the F⁻ + NbCl3 dissociation channel of isolated NbFCl3⁻ was studied in ωB97M-V//ωB97X-D3(BJ) (remark: not checked against measurements), where its reaction energy for dissociation at 0 K equals 4.63 eV.

the gas-phase dissociation B(SiMe3)Cl2⁻ → BCl2⁻ + SiMe3 was studied in ωB97M-V//ωB97X-D3(BJ) (remark: not checked against measurements), where its reaction energy for dissociation at 0 K equals 3.07 eV.

Within ωB97M-V//ωB97X-D3(BJ), the gas-phase dissociation CuCp(OH)⁻ (rearranged) → CuCp + OH⁻ (remark: not checked against measurements; the double hybrid and the other functionals disagree) is found to have a reaction energy for dissociation at 0 K of 3.40 eV.

Within ωB97M-V//ωB97X-D3(BJ), the gas-phase dissociation GeMe3(OMe)⁺ → GeMe3⁺ + OCH3 (remark: not checked against measurements) is found to have a reaction energy for dissociation at 0 K of 1.33 eV.

Within ωB97M-V//ωB97X-D3(BJ), the H⁻ + AlHCl dissociation channel of isolated AlH2Cl⁻ (remark: not checked against measurements) is found to have a reaction energy for dissociation at 0 K of 3.33 eV.

Within ωB97M-V//ωB97X-D3(BJ), the gas-phase dissociation GeCl4(NHMe2)⁺ (in loosely held pieces) → GeCl3(NHMe2)⁺ + Cl (remark: not checked against measurements) is found to have a reaction energy for dissociation at 0 K of 1.23 eV.

Within ωB97M-V//ωB97X-D3(BJ), the gas-phase dissociation SiH2(NsBu2)⁺ → SiH2⁺ + NsBu2 (remark: not checked against measurements) is found to have a reaction energy for dissociation at 0 K of 5.96 eV.

the F⁻ + CoF(OH) dissociation channel of isolated CoF2(OH)⁻ was studied in ωB97M-V//ωB97X-D3(BJ) (remark: not checked against measurements), where its reaction energy for dissociation at 0 K equals 3.08 eV.